Computed values

Compound; Space group; Case; Theory; Remark; Result
Y3Ni7Ge4; C2/m; -; HSE06; -; DOS within ~0.4 eV of EF 0.457 states/eV per atom
AgCu2; Fd-3m; -; LDA; -; DOS within ~0.4 eV of EF 0.312 states/eV per atom
Ti2Cr2C3N; R-3m; neutral antisite titanium on the chromium sublattice, relative to the pure elements, supercell of 32 atoms; r²SCAN+rVV10; doubtful: the cells may be in different spin or electronic states, so their differences needn't come from the stated change; formation energy E_f -2.49 eV
La2SeSTe4; Amm2; -; r2SCAN; doubtful: it includes the strain energy of another functional's geometry; formation enthalpy -1.45 eV atom⁻¹